{"formula": "SmZnGa intermetallic", "sg": "P6_3/mmc", "xc": "DFT (r2SCAN)", "plasma frequency [eV]": 3.52, "rms Fermi velocity [×10⁵ m/s]": 4.98, "resistivity times mean free path [×10⁻¹⁶ Ω m²]": 23.4, "lowest plasma frequency [eV]": 2.25, "highest plasma frequency [eV]": 4.01, "resistivity times mean free path along best axis [×10⁻¹⁶ Ω m²]": 19.9}
{"formula": "HoNiGa intermetallic", "sg": "Pnma", "xc": "DFT (r2SCAN)", "plasma frequency [eV]": 3.52, "rms Fermi velocity [×10⁵ m/s]": 3.85, "resistivity times mean free path [×10⁻¹⁶ Ω m²]": 16.2, "lowest plasma frequency [eV]": 2.80, "highest plasma frequency [eV]": 4.07, "resistivity times mean free path along best axis [×10⁻¹⁶ Ω m²]": 12.5}
{"formula": "Ca2FeIr3Ga4", "sg": "P-4m2", "xc": "DFT (r2SCAN)", "plasma frequency [eV]": 3.75, "rms Fermi velocity [×10⁵ m/s]": 4.97, "resistivity times mean free path [×10⁻¹⁶ Ω m²]": 18.6, "lowest plasma frequency [eV]": 2.92, "highest plasma frequency [eV]": 4.10, "resistivity times mean free path along best axis [×10⁻¹⁶ Ω m²]": 15.5}
{"formula": "ZrCoGe (zirconium cobalt germanide)", "sg": "P-62m", "xc": "DFT (r2SCAN)", "plasma frequency [eV]": 1.73, "rms Fermi velocity [×10⁵ m/s]": 2.04, "resistivity times mean free path [×10⁻¹⁶ Ω m²]": 41.8, "lowest plasma frequency [eV]": 1.47, "highest plasma frequency [eV]": 2.16, "resistivity times mean free path along best axis [×10⁻¹⁶ Ω m²]": 25.2}
{"formula": "Ni9IrPt2", "sg": "P4/mmm", "xc": "DFT (r2SCAN)", "plasma frequency [eV]": 5.81, "rms Fermi velocity [×10⁵ m/s]": 3.55, "resistivity times mean free path [×10⁻¹⁶ Ω m²]": 7.30, "lowest plasma frequency [eV]": 5.54, "highest plasma frequency [eV]": 5.94, "resistivity times mean free path along best axis [×10⁻¹⁶ Ω m²]": 6.62}
{"formula": "FePd3Pt4 intermetallic", "sg": "C2/m", "xc": "DFT (r2SCAN)", "plasma frequency [eV]": 5.88, "rms Fermi velocity [×10⁵ m/s]": 4.89, "resistivity times mean free path [×10⁻¹⁶ Ω m²]": 8.25, "lowest plasma frequency [eV]": 3.93, "highest plasma frequency [eV]": 7.06, "resistivity times mean free path along best axis [×10⁻¹⁶ Ω m²]": 5.78}
{"formula": "Mg12RhZn6 intermetallic", "sg": "R-3", "xc": "DFT (r2SCAN)", "plasma frequency [eV]": 4.38, "rms Fermi velocity [×10⁵ m/s]": 6.68, "resistivity times mean free path [×10⁻¹⁶ Ω m²]": 18.6, "lowest plasma frequency [eV]": 4.01, "highest plasma frequency [eV]": 5.04, "resistivity times mean free path along best axis [×10⁻¹⁶ Ω m²]": 14.8}
{"formula": "CaZr2Ni9", "sg": "R-3m", "xc": "DFT (r2SCAN)", "plasma frequency [eV]": 2.63, "rms Fermi velocity [×10⁵ m/s]": 2.06, "resistivity times mean free path [×10⁻¹⁶ Ω m²]": 16.7, "lowest plasma frequency [eV]": 2.24, "highest plasma frequency [eV]": 2.80, "resistivity times mean free path along best axis [×10⁻¹⁶ Ω m²]": 15.4}
{"formula": "SrCa3Au4 intermetallic", "sg": "P4/mmm", "xc": "DFT (r2SCAN)", "plasma frequency [eV]": 6.01, "rms Fermi velocity [×10⁵ m/s]": 7.18, "resistivity times mean free path [×10⁻¹⁶ Ω m²]": 10.5, "lowest plasma frequency [eV]": 5.98, "highest plasma frequency [eV]": 6.02, "resistivity times mean free path along best axis [×10⁻¹⁶ Ω m²]": 10.5}
{"formula": "Ca2IrGa2 intermetallic", "sg": "C2/c", "xc": "DFT (r2SCAN)", "plasma frequency [eV]": 3.15, "rms Fermi velocity [×10⁵ m/s]": 3.64, "resistivity times mean free path [×10⁻¹⁶ Ω m²]": 19.6, "lowest plasma frequency [eV]": 2.73, "highest plasma frequency [eV]": 3.60, "resistivity times mean free path along best axis [×10⁻¹⁶ Ω m²]": 16.3}
{"formula": "Sc3Ir6Si5 (scandium iridium silicide)", "sg": "Pmmn", "xc": "DFT (r2SCAN)", "plasma frequency [eV]": 2.14, "rms Fermi velocity [×10⁵ m/s]": 2.67, "resistivity times mean free path [×10⁻¹⁶ Ω m²]": 31.5, "lowest plasma frequency [eV]": 1.61, "highest plasma frequency [eV]": 2.89, "resistivity times mean free path along best axis [×10⁻¹⁶ Ω m²]": 19.0}
{"formula": "NdCo2In intermetallic", "sg": "Pmma", "xc": "DFT (r2SCAN)", "plasma frequency [eV]": 2.85, "rms Fermi velocity [×10⁵ m/s]": 3.24, "resistivity times mean free path [×10⁻¹⁶ Ω m²]": 23.1, "lowest plasma frequency [eV]": 2.36, "highest plasma frequency [eV]": 3.61, "resistivity times mean free path along best axis [×10⁻¹⁶ Ω m²]": 15.7}
{"formula": "Ta2Nb3W3 intermetallic", "sg": "Immm", "xc": "DFT (r2SCAN)", "plasma frequency [eV]": 6.68, "rms Fermi velocity [×10⁵ m/s]": 6.05, "resistivity times mean free path [×10⁻¹⁶ Ω m²]": 7.21, "lowest plasma frequency [eV]": 5.97, "highest plasma frequency [eV]": 7.55, "resistivity times mean free path along best axis [×10⁻¹⁶ Ω m²]": 5.66}
{"formula": "FeIr2Al4 intermetallic", "sg": "R-3m", "xc": "DFT (r2SCAN)", "plasma frequency [eV]": 4.62, "rms Fermi velocity [×10⁵ m/s]": 5.81, "resistivity times mean free path [×10⁻¹⁶ Ω m²]": 15.4, "lowest plasma frequency [eV]": 2.27, "highest plasma frequency [eV]": 5.42, "resistivity times mean free path along best axis [×10⁻¹⁶ Ω m²]": 11.3}
{"formula": "Sr2CaBiO6 (strontium calcium bismuth oxide)", "sg": "R-3", "xc": "DFT (r2SCAN)", "plasma frequency [eV]": 1.24, "rms Fermi velocity [×10⁵ m/s]": 1.18, "resistivity times mean free path [×10⁻¹⁶ Ω m²]": 40.5, "lowest plasma frequency [eV]": 1.18, "highest plasma frequency [eV]": 1.35, "resistivity times mean free path along best axis [×10⁻¹⁶ Ω m²]": 36.1}
{"formula": "Nb4FeSi (niobium iron silicide)", "sg": "P4/mcc", "xc": "DFT (r2SCAN)", "plasma frequency [eV]": 1.93, "rms Fermi velocity [×10⁵ m/s]": 1.61, "resistivity times mean free path [×10⁻¹⁶ Ω m²]": 24.2, "lowest plasma frequency [eV]": 1.68, "highest plasma frequency [eV]": 2.35, "resistivity times mean free path along best axis [×10⁻¹⁶ Ω m²]": 17.6}